Calculated properties

We ran r²SCAN on the (133̄) Na₃Mg₃Sc₃TeSe₈ surface (Cm) and found that its surface energy is 0.50 J/m².

When MnGeO₄ (Pmn2₁) is calculated with r²SCAN, the magnetic moment is 0.00 μB per atom.

We ran GGA-PBEsol on ε1-Cu3Ge (Pmmn) and found that its formation energy is -0.04 eV per atom.

When LiPrZn₂Al₂ (Cmmm) is calculated with phonons alone in r2SCAN, at 300 K, the mean free path of electrons at 300 K in r2SCAN is 8.8 nm.

We ran r²SCAN on post-perovskite CaPtO₃ (temperature: 300) and found that its lattice thermal conductivity along c at 300 K by the Boltzmann equation in r2SCAN is 21.91 W/(m K).

When Pd₂AuCd (P4/mmm) is calculated with r²SCAN, the phonon-limited resistivity at 300 K along the best direction in r2SCAN is 2.08 μΩ cm, the ratio of the highest to the lowest resistivity by direction in r2SCAN is 1.49, the phonon-limited resistivity at 77 K by Ziman's formula in r2SCAN is 0.51 μΩ cm, the rise of the phonon-limited resistivity with temperature at 300 K in r2SCAN is 0.349 % per K, the Drude lifetime of the electrons at 300 K is 46.3 fs and the plasma energy in r2SCAN is 6.29 eV.

We ran r2SCAN's bands fitted to HSE06's (with spin-orbit coupling) on rhombohedral AgBiSe2 (R-3m) and found that its band gap of the bands used, in HSE06 with spin-orbit coupling is 0.41 eV.

We ran HSE on RbYTe₂ (P6₃/mmc) and found that its least vertical distance from the electrons' band to the next, near its edge, in HSE06, up to 5 eV is 0.13 eV.